First-principles data

reaction Ni(iPr-amd)2* → Ni(CH3CH(CH3)NC(CH2)NCH(CH3)CH3)(iPr-amd)* + H* on Si-terminated NiSi2(111), iPr-amd: N,N'-diisopropylacetamidinate by RPBE//rev-vdW-DF2 (remark: this method puts whole depositions too far uphill) => reaction energy (each species adsorbed separately) -0.02 eV
methylated amorphous SiO2 (a model of SiOCH), with 2.8 Si-CH3 and 1.4 OH per nm², reaction O-H* + TaCl5 → O-TaCl4* + HCl, 1.45 nm² cell by optB88-vdW//r²SCAN+rVV10 (remark: not checked against measurements; one patch of a glass that a learned potential made; the slab may have a lower form) => reaction energy (from the separated reactants to the adsorbed products) -0.71 eV, reaction energy (from the separated reactants to the separated products) -0.47 eV, desorption energy of the gaseous product 0.23 eV
clean Ru(0001), reaction Ti(NMe2)4 → C8H23N4Ti* + H* (by C-H scission; Ti(NMe2)4 = tetrakis(dimethylamido)titanium) at a full inhibitor layer of acetylacetone (enol) (bound by Hacac → C5H7O2* + ½ H2; 2.5 per nm²), simulation cell cross-section 1.57 nm² by r²SCAN+rVV10 (remark: not checked against measurements; a product has no bond to the surface, and might desorb; the inhibitors move aside, over an unknown barrier) => reaction energy (from the separated reactants to the adsorbed products) 0.13 eV
the reaction CH2C* → CHC* + H* on Ir(111) by rev-vdW-DF2 (remark: not checked against measurements) => reaction energy (each species adsorbed separately) 0.66 eV
reaction Cu(hfac)* → Cu* + hfac* on Al-terminated θ-CuAl2(001), hfac: hexafluoroacetylacetonate by r²SCAN+rVV10//rev-vdW-DF2 (remark: this method puts whole depositions too far uphill; the surface itself rearranges) => reaction energy (each species adsorbed separately) -0.16 eV
splitting of Mo(PF₂)₂(PF₃)₂* into co-products Mo(PF₂)(PF₃)₂* and PF₂* on the (110) face of molybdenum by optB88-vdW//rev-vdW-DF2 (remark: this method puts whole depositions too far uphill) => reaction energy (each species adsorbed separately) 0.23 eV
the reaction CCC* → C2* + C* on Si-terminated tetragonal WSi2(112) by r²SCAN+rVV10//rev-vdW-DF2 (remark: not checked against measurements; the surface itself rearranges) => reaction energy (each species adsorbed separately) 1.10 eV
SiBr₄(ads) → SiBr₃(ads) + Br(ads) on TiSi(210) (Si termination, b < c < a setting) by r²SCAN+rVV10//rev-vdW-DF2 (remark: not checked against measurements) => reaction energy (each species adsorbed separately) -1.91 eV
elementary step NH₃(ads) + Br(ads) → NH₂(ads) + HBr(ads) on C54-TiSi₂(111) with Si termination by optB88-vdW//rev-vdW-DF2 (remark: not checked against measurements) => reaction energy (each species adsorbed separately) 0.84 eV
reaction Sc(CH3C(O)CHC(CH2)O)(acac)* → Sc(acac)* + CH3C(O)CHC(CH2)O* on Al/Sc-terminated Al3Sc(111), acac: acetylacetonate by rev-vdW-DF2 (remark: this method puts whole depositions too far uphill) => reaction energy (each species adsorbed separately) 0.72 eV
loss of F from Al(CH₃CH(CH₂)CH₃)2F* to form Al(CH₃CH(CH₂)CH₃)2* + F* on the Al-terminated (110) facet of γ-phase TiAl by RPBE//rev-vdW-DF2 (remark: this method puts whole depositions too far uphill) => reaction energy (each species adsorbed separately) 0.42 eV
F loss from adsorbed Mo(NH₃)F₂ to give Mo(NH₃)F* and F* on β-Mo₂N(001) with Mo/N termination by optB88-vdW//rev-vdW-DF2 (remark: this method puts whole depositions too far uphill) => reaction energy (each species adsorbed separately) 0.66 eV
surface reaction CH₃C(CH₂)NC(CH₃)N_ads → CH₃C(CH)NC(CH₃)N_ads + H_ads on NiAl(110), Al/Ni termination by optB88-vdW//rev-vdW-DF2 (remark: not checked against measurements) => reaction energy (each species adsorbed separately) 0.13 eV
the reaction Rh(CH2CHCH2)3* + H* → Rh(CH2CHCH2)2* + CH3CHCH2* on Rh(111) by rev-vdW-DF2 (remark: this method puts whole depositions too far uphill) => reaction energy (each species adsorbed separately) -2.12 eV
amorphous WO₃, OH coverage 4.1 nm⁻² (native WOx model), reaction O-H* + HfCl4 → O-HfCl3* + HCl at a full inhibitor layer of (dimethylamino)trimethylsilane (bound by SiMe3(NMe2) + H* → SiC3H9* + C2H7N; 2.7 per nm²), simulation cell cross-section 1.46 nm² by rev-vdW-DF2//r²SCAN+rVV10 (remark: not checked against measurements; one patch of a glass that a learned potential made) => reaction energy (from the separated reactants to the separated products) 1.33 eV
clean Cu(111), reaction MeSO3H → O3SMe* + H* (by O-H scission; MeSO3H = methanesulfonic acid), simulation cell cross-section 0.88 nm² by r²SCAN+rVV10 (remark: not checked against measurements) => reaction energy (from the separated reactants to the adsorbed products, with the surface annealed) -1.72 eV